Calculated properties

With RPBE on rescaled r2SCAN geometries, we obtain for the B-H pair (interstitial B and interstitial H) in Cu (Fm-3m) (108-site supercell) (remark: not checked against measurements; the lone B has another site of nearly the same energy) a binding energy (of the most stable configuration found, positive if they attract) of 0.014 eV.